crystal & space group & system & method & remark & result \\
\hline
hydrogen interstitial defect in a-In-Sn-O, In/Sn = 9/1 & - & site-averaged value & r2SCAN + transition-state theory & a learned potential made the glass; not checked against measurements & log10 of the lowest-barrier hop's rate per second (charge +1, the proton moves to another O, at 100 °C) 6.4; log10 of the lowest-barrier hop's rate per second (charge +1, the proton moves to another O, at 250 °C) 8.3; log10 of the lowest-barrier hop's rate per second (charge +1, the proton moves to another O, at 400 °C) 9.3 \\
a Ga dangling bond (backed by three As) near the interface of Al2O3 on In0.5Ga0.5As(110) & - & 0.8 Å into the In0.5Ga0.5As from interface 2, the lower (110) face of In0.5Ga0.5As against Al2O3, total charge 0, reaction: Ga• + H2 → Ga-H + H & r2SCAN meta-GGA & one path at one site in one model; may include a change elsewhere in the stack; not checked against measurements & reaction energy from separated reactants to separated products 1.58 eV \\
beta-Ga2O3 & C2/m, monoclinic & complex formed by Mg substituting for Ga and Si substituting for Ga, lowest formation energy configuration for each q & HSE06 hybrid DFT & not checked against measurements & change in formation energy at a hydrostatic volume change of -1.5% (charge 0) -34 meV; change in formation energy at a hydrostatic volume change of +1.5% (charge 0) 28 meV; change in formation energy at -2% biaxial strain in the (001) plane (charge 0) -30 meV; change in formation energy at +2% biaxial strain in the (001) plane (charge 0) 7 meV; change in formation energy at -1% strain under uniaxial stress along [100] (charge 0) 9 meV; change in formation energy at +1% strain under uniaxial stress along [100] (charge 0) -11 meV \\
(001)-oriented polar orthorhombic Hf0.5Zr0.5O2 (space group Pca2_1) between short-circuited titanium-terminated TiN(111) electrodes & - & 8 cation planes thick, ordered alloy, rock-salt TiN strained to fit the film, abrupt single-domain model, polarization counted from cubic fluorite, with Hf in place of all the outermost cations at its top interface, polarized toward the top interface & r2SCAN+rVV10 & not checked against measurements & out-of-plane polarization in the film's middle as a share of the bulk's 100 % \\
Sn-doped rutile GeO2 (P42/mnm) with 2.08% of the Ge sites substituted (7.5×10²⁰ cm⁻³) & - & regularly spaced neutral dopants, constrained to the pristine r2SCAN cell, no SO coupling & r2SCAN meta-GGA & not checked against measurements & band velocity relative to the undoped band's (corrected for the array's band folding, conduction band, at the level that one electron per dopant would reach) 1; spectral weight kept by the unfolded band (conduction band, at the level that one electron per dopant would reach) 99 %; share of the band on Sn (conduction band, at the level that one electron per dopant would reach) 0.8 %; share of the band on the replaced atom before doping (conduction band, at the level that one electron per dopant would reach) 1.2 % \\
interstitial H in amorphous In-Ge oxide (In:Ge = 5:1) & - & mean over samples & HSE06 hybrid DFT & a learned potential made the glass; the activation energy is too high, to judge by measurements on In-Ga-Zn oxides & long-range migration barrier from the deepest site (charge +1) 1.19 eV \\
amorphous In-Ga-Zn-O (In:Ga:Zn = 3:2:1) & - & O atom (bonded to 3 In and 1 Zn; to 3 In without the defect; 2.27 Å from the defect) at interstitial H (charge -1; as a hydroxyl; nearest metals Zn at 2.4 Å, Zn at 2.6 Å, Ga at 2.7 Å, In at 2.7 Å and In at 3.0 Å) & LAK on r2SCAN geometries & such values missed their lab check; a learned potential made the glass; metals trap two of the electrons, and in HSE06 such forms are almost never as stable as charge +1; includes a lasting rearrangement of the glass; the sign means little, as η is near 1 & quadrupole coupling C_Q of ¹⁷O -2.02 MHz \\
gaseous TaH3 & - & name: tantalum trihydride & binary-encounter-Bethe (BEB) theory on G0W0 levels//ωB97X-D3(BJ) & not checked against measurements & total electron-impact ionization cross section at 8 eV 0.0305 Å²; total electron-impact ionization cross section at 10 eV 0.433 Å²; total electron-impact ionization cross section at 12 eV 1.10 Å²; total electron-impact ionization cross section at 15 eV 2.62 Å²; total electron-impact ionization cross section at 20 eV 4.61 Å²; total electron-impact ionization cross section at 30 eV 6.65 Å² \\
(100)-(2×1) Si0.5Ge0.5 with one F on each dimer atom & - & etch step (*Si)GeF3 + F(g) → *Si• + GeF4(g) (F• breaking the last Ge-Si back bond, from the Ge side; once the site has reacted with 2 F2), at a site where one Ge atom starts bonded to F at 1.70, F at 1.75, F at 1.75, F at 2.28, Si at 2.37 Å, 1.22 nm² cell & rev-vdW-DF2//r2SCAN+rVV10 & not checked against measurements; one random arrangement of the alloy & reaction energy (from the separated reactants to the separated products) -2.95 eV \\
monoclinic ZrO2 & P21/c & F on O's site next to Si on Zr's site, charge -1, on the O site with 4 Zr at 2.15 to 2.27 Å, atom: Si with 3 O at 1.74 to 1.79 Å, part of the defect & PBEsol ΔSCF on r2SCAN geometries & such values missed their lab check; the frozen core may make Si's shifts 10 to 20% too large & core-level Si 2p binding-energy shift (relative to Si on Zr's site at charge 0) -2.69 eV \\
amorphous In-Ga-Zn-O (In:Ga:Zn = 1:1:2) & - & Zn atom (bonded to 4 O; 3.52 Å from the defect) at an O vacancy holding two H (charge 0; as two H on metals; the missing O was bonded to 1 In, 1 Ga and 2 Zn; nearest metals In at 2.1 Å, Zn at 2.1 Å, Zn at 2.1 Å, Ga at 2.5 Å and Zn at 3.4 Å) & r2SCAN meta-GGA & not checked against measurements; a learned potential made the glass; with the core hole its sign may differ & initial-state Zn 1s binding-energy shift (relative to its element's mean in the defect-free film) -0.04 eV; initial-state Zn 1s binding-energy shift (relative to the same atom without the defect) 0.17 eV \\
Ga vacancy near the SiO2 interface on both polar faces of GaN & - & 3.3 Å into GaN from interface 1, Ga-face GaN (0001) / SiO2, 4-fold N coordination & HSE06 hybrid DFT & one site in one model; this method missed its lab check & isotropic N-14 hyperfine coupling of the atom with the most spin (charge state 0) 10.6 MHz \\